First-principles data

ωB97M-V/SMD//B3LYP-D4 gives the first transition state in the aqueous cleavage of the Si-O bond of Si(NHSiH3)(OSiH3)(OH)-OSiH3 (a cluster model of silicon oxynitride) by acid hydrolysis with H3O⁺ (3 further explicit waters, etchant at 1 mol/L, associative path; at this point: Si-O forms) a Si-O Wiberg bond order (bond to the leaving group) of 0.76, an intrinsic atomic orbital charge on the central Si of 1.89 e, an intrinsic atomic orbital charge on the leaving O of -1.00 e and a Si-O Wiberg bond order (forming bond) of 0.20.
r2SCAN with a full core hole predicts that an O atom (of a hydroxyl; neighbours Ga at 1.92 Å (which has 4 O), In at 2.21 Å (6 O), Zn at 2.29 Å (5 O); H at 0.982 Å; 0.98 Å from the defect) at interstitial H (charge +1; as a hydroxyl; nearest metals Zn at 2.2 Å, Ga at 2.3 Å, In at 2.4 Å, In at 2.6 Å and Zn at 2.7 Å) in a-InGaZnO4 (1 eV broadening, energies calibrated against the measured ZnO peak) (remark: such values missed their lab check; a learned potential made the glass) has an onset of the O K-edge absorption (where the cross-section reaches 0.25 Mb) of 533.89 eV, a centroid of the O K-edge absorption (over 528 to 548 eV) of 539.37 eV, a peak energy of the O K-edge absorption (1st of 2 peaks) of 536.6 eV and a peak energy of the O K-edge absorption (2nd of 2 peaks) of 539.9 eV.